Computed values

At the PBEsol+SOC level, PrNi$_{5}$ (space group P6/mmm) (+2.4% biaxial strain in the (0001) plane, other dimensions held) (remark: doubtful: the cells may differ in a second way, such as a distortion that only some of them made, so their differences needn't come from the stated change) shows an electronic density of states near the Fermi level (within about 0.2 eV) of 2.138 states/eV per atom.

According to HSE06 hybrid DFT, Mn$_{2}$Se$_{3}$ (space group R$\bar{3}$) has an electronic density of states near the Fermi level (within about 0.2 eV) of 0.403 states/eV per atom and a largest on-site spin moment of 3.804 Bohr magnetons.

At the HSE06 hybrid DFT level, Mg4AuCu2Al (space group C2/m) (remark: doubtful) shows an electronic density of states near the Fermi level (within about 0.2 eV) of 0.214 states/eV per atom.

At the DD-r2SCANH level, Mg2AsN3 (space group Cmc21) (+2.25% shear strain between [100] and [001]) shows a strong-absorption onset (α = 10 μm⁻¹) of 6.002 eV, a reflectivity R(λ = 589 nm) of 11.35 %, an optical constant n at 589 nm of 2.016, an Im(ñ) at 589 nm of 0.000, an optical constant n at 193 nm of 2.704 and an Im(ñ) at 193 nm of 0.301.

At the DFT (PBEsol) level, LaPdIn$_{2}$Si (space group I4mm) (+1.8% shear strain between [001] and [100]) shows a calculated band gap E$_{g}$ of 0.00 eV.

According to DFT (PBEsol), PdCoFe$_{4}$ (space group P4/mmm) has a calculated band gap E$_{g}$ of 0.00 eV.

At the HSE06+D3(BJ) level, Zr$_{2}$SnSSe$_{5}$ (space group Cm) (+0.8% biaxial strain in the (001) plane) shows a calculated lowest direct bandgap of 0.957 eV.

According to GFN1-xTB (tight binding), B$_{6}$As$_{5}$Sb (space group Pm) (-3% biaxial strain in the (100) plane, other dimensions held) has an electron band mass of 0.32 mₑ.

According to DFT (PBEsol), Bi2TeO6 (space group Aea2) (+0.75% biaxial strain in the (001) plane) has an electron band mass of 0.46 mₑ.

At the HISS level, C6H5FN2 (space group P-1) shows a calculated lowest direct bandgap of 4.934 eV.

According to GW (G0W0 from PBE), HgGaBr4 (space group P-1) (+3% biaxial strain in the (001) plane) has a calculated lowest direct bandgap of 4.273 eV.

According to AM05, YScCu$_{2}$Te$_{4}$ (space group P2/m) has a heat of formation of -0.81 eV per atom.

At the rev-vdW-DF2 level, Ti$_{3}$VS$_{3}$Se$_{5}$ (space group P3m1) (+3% uniaxial strain along [1-100]) shows a cell length a of 3.453 Å, a unit-cell parameter c of 24.36 Å, a density ρ of 4.615 g/cc, an avg. NN distance r$_{NN}$ of 2.500 Å, a minimum distance from V to its nearest neighbors of 2.415 Å and a longest V bond length in the first coordination shell of 2.453 Å.

According to AM05, Na2ScCrSe4 (space group P2/m) (spins 120° spiral) has a largest on-site spin moment of 2.964 Bohr magnetons and an energy relative to the ferromagnetically initialized state of 15.63 meV per Cr atom.

At the DFT (PBEsol) level, HfSe (space group P6$_{3}$/mmc) (on the lattice of TiSe) shows an electronic density of states near the Fermi level (within about 0.2 eV) of 0.334 states/eV per atom and a mean magnitude of the group velocity on the Fermi surface of 4.621 10⁵ m/s.

According to HSE06 hybrid DFT, Pb$_{2}$ScBiO$_{6}$ (space group Fm$\bar{3}$m) has a calculated band gap E$_{g}$ of 3.58 eV.

At the DFT (PBEsol) level, CaZn$_{2}$O$_{3}$ (space group P3m1) (at 6 GPa) (remark: doubtful) shows an average high-frequency dielectric constant of 4.520 and a direction-averaged n(0) of 2.126.

At the r2SCAN meta-GGA level, Li$_{3}$NpS$_{4}$ (space group C2/c) (remark: doubtful) shows an electron band mass of 1.14 mₑ.

At the r2SCAN+rVV10 level, PtCo3Al4 (space group P4/mmm) shows a mean atomic volume of 12.0 Å3/atom.

At the MACE-MPA-0 (machine-learned potential) level, CsSnI$_{2}$Br (space group Pmmm) (started as Pmmm) shows a heat of formation of -1.16 eV per atom.

According to MGGAC, Sc7Ni2Te2 (space group Imm2) has an electronic density of states near the Fermi level (within about 0.4 eV) of 0.751 states/eV per atom.

At the DFT (PBEsol) level, Sc3Sb2Te (space group P63/mmc) (+2% uniaxial strain along [1-100]) shows a mean atomic volume of 24.8 Å3/atom.

At the r2SCAN meta-GGA level, LaTlTe2 (space group R-3m) shows an electron band mass of 0.78 mₑ.

At the rev-vdW-DF2 level, Ag$_{2}$HfCl$_{6}$ (space group R$\bar{3}$) (remark: without LO-TO splitting) shows a highest Γ-point phonon frequency of 326 1/cm.